amorphous indium gallium zinc oxide with an atomic ratio of In:Ga:Zn = 2:1:3, O atom (bonded to 2 In and 2 Zn; 3.96 Å from the defect) at interstitial H (charge +1; as a hydroxyl; nearest metals Zn at 2.2 Å, Zn at 2.4 Å, Zn at 2.4 Å, Zn at 2.5 Å and Zn at 3.2 Å) by r²SCAN (remark: such values missed their lab check; a learned potential made the glass; includes a lasting rearrangement of the glass) -> ¹⁷O quadrupolar coupling constant C_Q 2.80 MHz, EFG tensor asymmetry 0.14
amorphous oxide of In and Ga in the atomic ratio 1:5, O atom (bonded to 1 In and 2 Ga at 1.81 to 2.20 Å), defect-free, quenched sample 8 by r²SCAN (remark: such values missed their lab check; a learned potential made the glass) -> ¹⁷O quadrupolar coupling constant C_Q 5.00 MHz, EFG tensor asymmetry 0.72